V_O + H near the HfO$_{2}$/GaN(0001) interface, interface 1, GaN (0001) (Ga face)/amorphous HfO$_{2}$, d = 0.8 Å into the HfO$_{2}$ by r2SCAN meta-GGA (remark: one site in one model; includes a wider rearrangement of the stack; not checked against measurements) → hydrogen binding energy relative to the interstitial 4.6 Å inside amorphous HfO$_{2}$, with the Fermi level at the GaN conduction band minimum (positive if bound) 0.64 eV